When the reaction C4H10O3P* + H2 → BuPO3H2 + H* at a full inhibitor layer of butylphosphonic acid (bound by BuPO3H2 → PC4H10O3* + ½ H2; 5.4 per nm²) on clean Cu(111) surface (1.48 nm² surface unit cell) is calculated with r2SCAN+rVV10 (remark: this method missed its lab check on layers' densities and losses; the saddle may be that of another motion; the top comes before the co-reactant splits), the transition-state energy relative to the separated reactants is 0.90 eV.